First-principles data

Calculations on the reaction N-H* + HfCp2Me2 → N-Hf(C5H5)2Me* + CH4 (HfCp2Me2 = bis(cyclopentadienyl)dimethylhafnium) at a full inhibitor layer of butanal (bound by butanal → C4H8O*; 0.9 per nm²) on amorphous Si3N4 with 4.3 NH2 and 4.3 NH per nm² (1.16 nm² cell) with HSE06-D3(BJ)//r²SCAN+rVV10 (remark: not checked against measurements; its edge-sharing tetrahedra may be unusually reactive; one patch of a glass that a learned potential made; the slab has a lower form) yield an energy of the transition state with respect to the separated reactants of -0.08 eV, an activation energy from the adsorbed state of 0.91 eV, a TS energy on the inhibited surface relative to that on the uninhibited surface, each at its best site of -0.01 eV, a reaction energy with the products still adsorbed, referenced to the separated reactants of -2.02 eV and a ΔE_rxn (separated reactants → separated products) of -1.84 eV.